Simulation summary

With DD-PBE0 + transition-state theory with r2SCAN prefactors, we obtain for O-site vacancy in amorphous quaternary In–Ga–Zn–O, In:Ga:Zn = 1:1:2 (site-averaged) (remark: a learned potential made the glass; not checked against measurements) a log10(k/s⁻¹) for the lowest-barrier vacancy jump at 100 °C, q = +2 of 4.0. With PBEsol on HSE06 geometries, we obtain for the Mn_Ga–Ge_Ga complex in alpha-gallium(III) nitride (charge +1, spin 2, about C1 symmetry, nucleus: Mn with 4 N at 1.92 to 2.08 Å, part of the defect and with the most spin) a site spin magnetisation (Voronoi-cell integration) of 3.556 electrons. Calculations on the reaction Fe(hfac)* + Hhfac(g) → Fe(hfac)2* + 0.5 H2(g) at the added Fe atom (originally bonded to 4 Fe) on (110) surface of iron with one adatom (surface unit cell of 1.44 nm²) with rev-vdW-DF2//r2SCAN+rVV10 (remark: not checked against measurements; crowded by its periodic images) yield a reaction energy of ligand uptake of -3.05 eV. Calculations on the gas-phase conversion of WCl2F4 to WCl3F3 via protonolysis by HCl with release of HF with r2SCAN-D4//ωB97X-D3(BJ) (remark: the same calculation in ωB97M-V missed its lab check on activation energies) yield a Δ‡H at 298 K (singlet PES, referenced to separated reactants) of 87.1 kJ mol⁻¹. Calculations on the reaction Cu(acac)2(g) + SiH(CH3)3(g) → Cu(s) + Si(CH3)3(OC(CH3)(CHC(CH3)(O)))(g) + Hacac(g) (Hacac: acetylacetone (enol), acac: acetylacetonate) with RPBE//rev-vdW-DF2 (remark: this method missed its lab check, putting depositions too far uphill) yield a reaction energy from total electronic energies of -1.21 eV, a Gibbs reaction energy at 200 °C, all gases at 1 bar each of -1.25 eV, a Gibbs reaction energy at 300 °C, all gases at 1 bar each of -1.27 eV and a Gibbs reaction energy at 400 °C, all gases at 1 bar each of -1.29 eV. With r²SCAN, we obtain for an O atom (bonded to 3 In; 2.99 Å from the defect) at interstitial H (charge +1; as a hydroxyl; nearest metals In at 2.5 Å, Ga at 2.7 Å, In at 2.7 Å, In at 2.8 Å and Ga at 2.9 Å) in amorphous In-Ga oxide (In:Ga = 1:1) (remark: such values missed their lab check; a learned potential made the glass) a ¹⁷O quadrupolar coupling constant C_Q of 4.40 MHz and an electric-field-gradient (EFG) asymmetry η of 0.40. Calculations on one impact of a neutral 50 eV Ar atom on bare Si(100), with buckled dimers (p(2×2)) (incident at 75° from the normal, on a line that passes 0.90 Å from Si at the top and 1.96 Å from Si 0.7 Å below the top, slab at 0 K) with r²SCAN (remark: not checked against measurements; one trajectory, not a mean; too near zero to tell its sign) yield a residual energy change ΔE (relaxed slab and departed species at rest minus unperturbed slab and free projectile) of 0.21 eV. With PBE0-D3(BJ)//ωB97X-D3(BJ), we obtain for the gas-phase ligand exchange Ru(MeCp)2 + AlCl3 → Ru(MeCp)Cl + Al(MeCp)Cl2 (remark: not checked against measurements) a reaction enthalpy ΔHr (298 K) of 232.7 kJ mol⁻¹. With r2SCAN+rVV10//rev-vdW-DF2, we obtain for the reaction Co(EtCp)2* + H* → Co(EtCp)* + EtCpH* on Co/Si-terminated CoSi2(110) (EtCpH: 1-ethylcyclopentadiene) (remark: the same calculation in rev-vdW-DF2 missed its lab check; DFT didn't follow the whole path) a transition-state energy relative to the separately adsorbed reactants of 1.51 eV. With HSE06 ΔSCF on r2SCAN+rVV10 geometries, we obtain for an N atom (in C4H11GaN2; bonded to 2 C and Ga; accepting an H bond from O; one of 2 alike) of the adsorbed product of the step O-Ga(NMe2)2* + H → O-Ga(NMe2)(NMeCH2)* + H2 (earlier: Ga(NMe2)3 monomer binds at O-H and loses NMe2 as HNMe2) on (101) surface of α-cristobalite SiO2 with a single-silanol density of 4.9 nm⁻² (areal coverage of 0.61 per square nanometer) (remark: not checked against measurements; the product may have lower forms) a core-level N 1s binding-energy shift (relative to N bonded to 2 C and Ga in gaseous Ga(NMe2)3) of 0.75 eV. With r2SCAN+rVV10//rev-vdW-DF2, we obtain for the dissociation of adsorbed CH3C into adsorbed CH2C and H on Ni/Si-terminated NiSi(010) (b < a < c setting) (remark: not checked against measurements) a reaction energy with each species adsorbed separately of -0.32 eV. Calculations on the reaction Al-N + H2 → Al-H + H-N of one molecule with one Al-N bond in amorphous Al3O3N (at one 2.04 Å bond picked for a low transition state, with the attacked Al bonded to 1 O and 3 N, and the leaving N to 4 Al at angles of 107°, 110° and 112° to the bond, at the transition state) with r2SCAN+rVV10 (remark: a learned potential made the glass; other bonds change too) yield a net charge on the attacked Al by Bader partitioning of 2.43 e, a net Bader charge on the departing N of -2.28 e, a Bader charge on the attacking H atom of the molecule of -0.12 e and a Bader charge on the transferred H atom of 0.00 e. With r²SCAN, we obtain for an In atom (bonded to 5 O; 2.18 Å from the defect) at an O vacancy (charge +2; the missing O was bonded to 2 In and 2 Zn; nearest metals In at 2.2 Å, Zn at 2.5 Å, Zn at 2.5 Å, Zn at 2.9 Å and Zn at 3.2 Å) in amorphous In-Ga-Zn-O (In:Ga:Zn = 5:1:6) (remark: not checked against measurements; a learned potential made the glass; includes a lasting rearrangement of the glass; without the cell's charged background, about 0.2 eV higher per unit of positive charge; with the core hole its sign may differ) an initial-state contribution to the In 1s binding energy shift from the average over In atoms in the defect-free film of 0.56 eV and an In 1s binding energy shift without final-state effects, relative to the same atom in the absence of the defect of 0.39 eV. With DD-r2SCAN, we obtain for F on O's site next to Sc on Hf's site in monoclinic HfO2 (space group P21/c) (in its lowest form at each charge) (remark: the supercell may bias an open shell's anisotropy; not checked against measurements) a gradient of formation energy against tensile biaxial strain, (001) plane, charge +1, p-type limit (EF at VBM) of -6 meV/% and a first derivative of the defect formation energy with respect to tensile strain, [100] uniaxial stress, q = +1, Fermi level pinned at the top of the valence band of 12 meV/%. With r2SCAN ΔSCF on r2SCAN+rVV10 geometries, we obtain for a C atom (bonded to 2 H, C and Al; one of 3 alike) of intact adsorbed AlEt3 on TiN(111) with a full NH adlayer extending the nitrogen sublattice (areal coverage of 1.08 per square nanometer) (remark: not checked against measurements; an idealized termination; the hole is probably overscreened in this small cell) a core-level C 1s binding-energy shift (relative to C bonded to 2 H, C and Al in gaseous AlEt3, after adding the adsorbate-free surface's work function) of -3.16 eV and a final-state (screening) part of the C 1s shift (relative to C bonded to 2 H, C and Al in gaseous AlEt3, after adding the adsorbate-free surface's work function) of -1.46 eV. With TASK, we obtain for an N vacancy near the interface of Si3N4 on the polar faces of Al0.25Ga0.75N (3.9 Å into the Al0.25Ga0.75N from interface 1, the metal face, (0001), of Al0.25Ga0.75N against Si3N4, at a site bonded to 4 Ga) (remark: one site in one model; the same calculation in HSE06 missed its lab check) an effective Hubbard correlation energy U of the defect at charge +2 of -0.18 eV, an effective Hubbard correlation energy U of the defect at charge +1 of 2.56 eV and an effective Hubbard correlation energy U of the defect at charge 0 of 0.29 eV.